First-principles data

GaScAl2O6 [R3] was studied in MACE-MPA-0 (machine-learned potential), where its B0 equals 198 GPa. B₂NP [P4̄m2] was studied in PBE, where its B0 equals 221 GPa. cobalt nickel boride (Co₃NiB₂) [Fmm2] was studied in PET-OMat-S (machine-learned potential), where its B0 equals 260 GPa. ordered PbTe₀.₇₅S₀.₂₅ [Pm3̄m] was studied in PET-OMAD-S (machine-learned potential), where its B0 equals 45 GPa. ordered MgGe₀.₅Si₀.₅N₂ [Pc] was studied in PET-MAD-S 1.6 (machine-learned potential), where its B0 equals 165 GPa. Within PET-OMAD-S (machine-learned potential), ordered Hf₀.₅Ti₀.₅Si₂ [Amm2] is found to have a B0 of 133 GPa. magnesium lead iodide (MgPb₃I₈) [P2/m] was studied in PET-OMat-S+D3(BJ) (machine-learned potential), where its B0 equals 14 GPa. Within PET-OMAD-S (machine-learned potential), ordered InSb₀.₇₅As₀.₂₅ [P4̄3m] is found to have a B0 of 43 GPa.